First-principles data

compound  space group  case  measured  method  remark  result
cubic monocalcium silicate perovskite  -  uniaxially strained by +2% along [001]  -  DFT (PBEsol)  without LO-TO splitting  highest zone-center phonon frequency 753 cm-1
CdAl2  Fm-3m  -  -  SOGGA  without LO-TO splitting  highest zone-center phonon frequency 217 cm-1
Mg5NbO6  C2/m  -  -  MACE-MPA-0 (machine-learned potential)  -  shear modulus (Hill average) 89.08 GPa; Young's modulus (Hill average) 229.0 GPa; Poisson's ratio (Hill average) 0.285; longitudinal speed of sound in a polycrystal 8.380 km/s; transverse speed of sound in a polycrystal 4.594 km/s; elastic Debye temperature 703.6 K
strontium metatantalate (SrTa2O6)  P-31m  in the BaTa2O6 lattice  unstrained SrTa2O6 (orthorhombic, Pnma): band gap = 4.4 eV  hybrid DFT (HSE06)  -  calculated band gap 5.50 eV
AgHg2InSe2S2  Cm  -  -  hybrid DFT (HSE06)  -  formation energy -0.39 eV/atom
RhNi2Ag3  P4/mmm  on the lattice of RhNi2Zn3  -  hybrid DFT (HSE06)  doubtful; without LO-TO splitting  highest zone-center phonon frequency 290 cm-1
HfSeH2  R3m  -  -  optB88-vdW  -  formation energy -0.81 eV/atom
Ca6Ni2PdIn3  Cmmm  -  -  PBEsol+DMFT  -  largest lasting moment of a d shell in the paramagnet 0.087 μB; largest instantaneous moment of a d shell 0.873 μB; mass enhancement of the quasiparticles 1.089
Cd3HgSe2STe  Cm  -  -  DFT (PBEsol)  -  volume 28.8 Å³/atom
BeCdGe2As4  I-4  -  -  GLLB-SC  -  calculated smallest direct gap 0.778 eV
WMo3S6Te2  P3m1  -  -  r2SCAN+rVV10  -  formation energy -0.78 eV/atom
V2Fe  Cmcm  -  -  HSE12s  -  density of states within about 0.2 eV of the Fermi level 0.441 states/eV per atom
VN2F4  P-1  -  -  rVV10  without LO-TO splitting  highest zone-center phonon frequency 2321 cm-1
ordered SnSe0.5Te0.5  P4/nmm  in the Pb2SeTe lattice  -  hybrid DFT (HSE06)  -  calculated band gap 0.56 eV
CaAg2SeTe  P3m1  -  -  DFT (r2SCAN)  -  formation energy -0.89 eV/atom
BaK2HfSe3S  P1  -  -  DD-RSH-CAM  -  calculated smallest direct gap 4.634 eV